Simulation summary

rev-vdW-DF2 gives a bilayer of GaSe-type GaInS2 (S-In-Ga-S from the bottom) on PtSe2 in AbC AccA stacking (stacking written from the bottom layer up, anion sites capitalized, lattice mismatch fully accommodated by strain) (remark: not checked against measurements) a valence band maximum with respect to the top-surface vacuum level of -5.393 eV and a conduction band edge with respect to the vacuum level above the slab of -4.374 eV.
optB86b-vdW gives an antiparallel bilayer of H-WTe2 on HfS2 in AbC AcA stacking (stacking written from the bottom layer up, anion sites capitalized, lattice mismatch fully accommodated by strain) (remark: not checked against measurements; rough, as the gap is nearly or fully closed) a valence band maximum with respect to the top-surface vacuum level of -4.910 eV and a conduction band edge with respect to the vacuum level above the slab of -4.927 eV.
DFT-LDA predicts that the MoSSe/MoSSe bilayer (AbA BcB, bottom layer Se-Mo-S, top layer S-Mo-Se, both read upward) (εxx = εyy = +2%, atomic planes listed from the bottom, A/B/C for anions and a/b/c for cations) (remark: not checked against measurements) has a valence band maximum with respect to the top-surface vacuum level of -4.688 eV and a conduction band edge with respect to the vacuum level above the slab of -4.196 eV.
DFT-LDA predicts that a bilayer of PtSSe (S-Pt-Se from the bottom) on GaS in AbbA CaB stacking (sites lettered from the bottom, anions in capitals, strained to a common lattice) (remark: not checked against measurements) has a valence band maximum with respect to the top-surface vacuum level of -5.303 eV and a conduction band edge with respect to the vacuum level above the slab of -4.296 eV.
optB86b-vdW gives SnSSe on SnSe2 with the S plane at the interface (S-Sn-Se upward), AbC BcA stacking (stacking written from the bottom layer up, anion sites capitalized, lattice mismatch fully accommodated by strain) (remark: not checked against measurements) a valence band maximum with respect to the top-surface vacuum level of -5.735 eV and a conduction band edge with respect to the vacuum level above the slab of -5.447 eV.
r2SCAN meta-GGA predicts that CuInP2Se6 monolayer, CuInP2S6 structure type (biaxial strain ε = +2%, optimized from a polar starting geometry, P↑) (remark: not checked against measurements) has a valence band maximum with respect to the top-surface vacuum level of -5.742 eV and a conduction band edge with respect to the vacuum level above the slab of -4.531 eV.
rev-vdW-DF2 gives a bilayer of boron phosphide on MoSSe (S-Mo-Se from the bottom) in AbA Bc stacking (stacking written from the bottom layer up, anion sites capitalized, lattice mismatch fully accommodated by strain) (remark: not checked against measurements) a valence band maximum with respect to the top-surface vacuum level of -5.360 eV and a conduction band edge with respect to the vacuum level above the slab of -4.455 eV.
HSE06 on r2SCAN+rVV10 geometries predicts that a bilayer of GaSe-type GaInSe2 (Se-In-Ga-Se from the bottom) on ZrSe2 in AbC AccA stacking (stacking written from the bottom layer up, anion sites capitalized, lattice mismatch fully accommodated by strain) (remark: not checked against measurements) has a Γ-point valence band edge referenced to the upper vacuum level of -5.987 eV, a projected weight of the highest-energy valence band state on layer 1 from the bottom of 97 %, a projected weight of the highest-energy valence band state on layer 2 from the bottom of 3 %, an EC(M) − E_vac,top of -4.665 eV, a fraction of the CBM probability density in layer 1 from the bottom of 99 % and a fraction of the CBM probability density in layer 2 from the bottom of 1 %.
r2SCAN+rVV10 gives an AlGaS2Se monolayer of the α-In2Se3 structure type, stacked S-Al-Se-Ga-S upward from the bottom (polar start, lower cation fourfold and upper cation sixfold coordinated, relaxed) (remark: not checked against measurements; another form is lower than the polar one) a valence band edge relative to the vacuum level above the top surface (at 0.08 of the distance from Γ to M) of -6.491 eV and an EC(M) − E_vac,top of -5.171 eV.
DFT-LDA predicts that a CuInP2S6-type monolayer of AgAlP2S6 (relaxed from a polar start, dipole pointing up) (remark: not checked against measurements; it has no polar well) has a valence band maximum with respect to the top-surface vacuum level of -5.886 eV and a conduction band edge with respect to the vacuum level above the slab of -3.852 eV.
optB86b-vdW gives an antiparallel bilayer of GaSe-type AlSe on GaSe in AbbA BaaB stacking (stacking written from the bottom layer up, anion sites capitalized, lattice mismatch fully accommodated by strain) (remark: not checked against measurements) a valence band maximum with respect to the top-surface vacuum level of -5.691 eV and a conduction band edge with respect to the vacuum level above the slab of -4.028 eV.
DFT-LDA predicts that a 2D PbSnSSe sheet with the SnS prototype structure, Sn and Se on the upper face and Pb and S on the lower face (relaxed from a polar start) (remark: not checked against measurements; it has no polar well) has a valence band maximum with respect to the top-surface vacuum level of -4.511 eV and a conduction band edge with respect to the vacuum level above the slab of -3.708 eV.
r2SCAN+rVV10 gives 6L WSe2 stacked AbA CaC AbA CaC AbA BcB (anion positions in capital letters, lowest atomic plane first) (remark: not checked against measurements) a Γ-point valence band edge referenced to the upper vacuum level of -5.119 eV, a projected weight of the highest-energy valence band state on layer 1 from the bottom of 2 %, a projected weight of the highest-energy valence band state on layer 2 from the bottom of 13 %, a projected weight of the highest-energy valence band state on layer 3 from the bottom of 27 %, a projected weight of the highest-energy valence band state on layer 4 from the bottom of 28 % and a projected weight of the highest-energy valence band state on layer 5 from the bottom of 23 %.
DFT-LDA predicts that a bilayer of GaSe-type GaInS2 (S-Ga-In-S from the bottom) on GaSe-type GaInS2 (S-In-Ga-S from the bottom) in AbbA BaaB stacking (sites lettered from the bottom, anions in capitals) (remark: not checked against measurements) has a valence band maximum with respect to the top-surface vacuum level of -6.438 eV and a conduction band edge with respect to the vacuum level above the slab of -4.788 eV.
DFT-LDA predicts that a bilayer of GaSe-type Ga2SSe (Se-Ga-Ga-S from the bottom) on GaS in AbbA CaaC stacking (stacking written from the bottom layer up, anion sites capitalized, lattice mismatch fully accommodated by strain) (remark: not checked against measurements) has a valence band maximum with respect to the top-surface vacuum level of -6.079 eV and a conduction band edge with respect to the vacuum level above the slab of -4.291 eV.
PBEsol with spin-orbit coupling gives an α-In2Se3-type monolayer of In2SeTe2 (Se-In-Te-In-Te from the bottom) (the polar form is the one with its fourfold metal below, in the reversed form with its fourfold metal above, on the polar form's lattice) (remark: not checked against measurements) a Γ-point valence band edge referenced to the upper vacuum level of -4.293 eV and an energy of the conduction band bottom at the zone centre with the top-side vacuum level set to zero of -3.905 eV.